Calculated properties

Within r²SCAN, Y3ScO6 (R-3, no. 148) is found to have a bulk elastic modulus of 156 GPa. MoRh6Sn (P4/mmm, no. 123) was studied in r²SCAN, where its bulk elastic modulus equals 251 GPa.